First-principles data

Compound, Symmetry, Case, Theory, Remark, Surface energy [J/m²]
pyrochlore Bi₂Sn₂O₇, -, (411) facet, r2SCAN, -, 1.40
Mg₂CdO₃, "P-3m1, no. 164", (10-12) facet, r2SCAN, -, 0.88
Fe8Co2Ga, C2/m, (40-1) surface, r2SCAN, -, 2.46
Cu₃FeS₄, "I-42m, no. 121", (001) facet, r2SCAN, -, 0.62
NdAu₂Al₂, "P4/nmm, no. 129", (112) facet, r2SCAN, -, 1.23
BaMg5Zn2, Immm, (100) surface, r2SCAN, -, 0.74
ZrFe4Si2, Pnnm, (021) surface, r2SCAN, -, 2.34
PaAu₃, "Fm-3m, no. 225", (331) facet, r2SCAN, -, 1.15
BaIrGa₆, "P4/mmm, no. 123", (101) facet, r2SCAN, -, 0.90
CuBC₄N₄, "P-43m, no. 215", (221) facet, r2SCAN, perhaps lowered by a distortion, 0.36
HfCuSiAs, "P4/nmm, no. 129", (103) facet, r2SCAN, -, 1.48
TbAl2Ge2, P-3m1, (10-12) surface, r2SCAN, -, 0.74